Relaxed structures from a DFT study of the reaction RuF* → Ru* + F* on Ru/Si-terminated CsCl-type RuSi(110) precovered with 4.1 F per nm²

They can include metastable forms and reference structures, such as a clean host or a free molecule. Learned potentials proposed many of the starting structures, and made any amorphous part.

A slab (F4Ru32Si32), relaxed in rev-vdW-DF2 with the first 32 atoms held:
68
Lattice="10.1525 0 0 -3.3842 9.5719 0 0 0 22.5" pbc="T T F"
Ru 0.846 1.196 6
Si 3.384 1.196 6
Ru 5.922 1.196 6
Si 8.46 1.196 6
Si 0 3.59 6
Ru 2.538 3.59 6
Si 5.076 3.59 6
Ru 7.614 3.59 6
Ru -0.846 5.982 6
Si 1.692 5.982 6
Ru 4.23 5.982 6
Si 6.768 5.982 6
Si -1.692 8.375 6
Ru 0.846 8.375 6
Si 3.384 8.375 6
Ru 5.922 8.375 6
Si 0 0 8.072
Ru 2.538 0 8.072
Si 5.076 0 8.072
Ru 7.614 0 8.072
Ru -0.846 2.393 8.072
Si 1.692 2.393 8.072
Ru 4.23 2.393 8.072
Si 6.768 2.393 8.072
Si -1.692 4.786 8.072
Ru 0.846 4.786 8.072
Si 3.384 4.786 8.072
Ru 5.922 4.786 8.072
Ru -2.538 7.179 8.072
Si 0 7.179 8.072
Ru 2.538 7.179 8.072
Si 5.076 7.179 8.072
Ru 0.839 1.187 10.007
Ru 2.531 3.58 10.008
Ru 4.223 5.973 10.008
Ru 5.915 8.366 10.008
Ru 5.878 1.134 10.079
Ru 7.57 3.527 10.08
Ru -0.89 5.92 10.08
Ru 0.801 8.313 10.08
Si 3.344 1.222 10.203
Si 8.497 1.167 10.203
Si 0.037 3.56 10.203
Si 5.036 3.614 10.202
Si 1.729 5.953 10.202
Si 6.729 6.007 10.202
Si 3.421 8.346 10.202
Si -1.733 8.4 10.203
Ru 2.514 0.032 12.133
Ru -0.807 2.381 12.133
Ru 4.207 2.426 12.134
Ru 0.884 4.775 12.134
Ru 5.899 4.818 12.133
Ru 2.576 7.167 12.133
Ru 7.59 7.211 12.134
Ru 4.268 9.56 12.134
Si 5.077 0.002 12.208
Si 6.77 2.394 12.209
Si -1.691 4.788 12.209
Si 0 7.18 12.208
Si 0.005 0.007 12.86
Si 1.699 2.402 12.86
Si 3.391 4.796 12.861
Si 5.081 7.186 12.862
F 0.012 0.014 14.488
F 1.705 2.409 14.488
F 3.394 4.802 14.489
F 5.086 7.197 14.489
